Computed values

| crystal | space group | functional | result |
|---|---|---|---|
| B1 P5 Si3 | P3m1 | r2SCAN+rVV10 | theoretical density 2.68 g/cm3; formation energy with respect to competing phases 103 meV per atom; energy of cohesion 4.42 eV atom⁻¹; DOS at the Fermi level 0.06 per eV per atom |
| Au2ZnGa3 | P4/nmm | r²SCAN | theoretical density 9.90 g/cm3; formation energy with respect to competing phases 10 meV per atom; energy of cohesion 3.00 eV atom⁻¹; DOS at the Fermi level 0.33 per eV per atom |
| C1 Mg1 O5 Si1 | Pc | r2SCAN+rVV10 | theoretical density 2.93 g/cm3; formation energy with respect to competing phases 85 meV per atom; energy of cohesion 6.05 eV atom⁻¹ |
| ZrMn2CoIr4Ga2 | P4/mmm | r²SCAN | theoretical density 13.66 g/cm3; formation energy with respect to competing phases 78 meV per atom; energy of cohesion 5.62 eV atom⁻¹; DOS at the Fermi level 0.48 per eV per atom |